Simulation summary

Calculations on a tungsten–lithium defect pair (W_{In}–Li_{Zn}) in IGZO (P2/m, no. 10) (Ga and Zn ordered in rows, charge +2, on the In site with 6 O at 2.15 to 2.21 Å, atom: Li with 5 O at 1.95 to 2.22 Å, part of the defect) with PBEsol ΔSCF on r2SCAN geometries (remark: such values missed their lab check, which had only other elements) yield a Li 1s core-level binding energy shift relative to substitutional Li on the Zn site in charge state -1 of 0.91 eV.
With r2SCAN ΔSCF, we obtain for Ga on Si's site next to interstitial Li in diamond cubic Si (Fd-3m) (charge 0, atom: Li with 1 Ga at 2.39 Å and 9 Si at 2.48 to 2.79 Å, part of the defect) (remark: such values missed their lab check, which had only other elements; one k-point can split like atoms by about 0.3 eV) a Li 1s core-level shift with respect to the lithium interstitial in the +1 charge state of -0.51 eV, a Li 1s initial-state CLS vs. Li_i (q = +1) of -0.54 eV and a final-state screening term in ΔEB(Li 1s) relative to Li_i(q = +1) of 0.03 eV.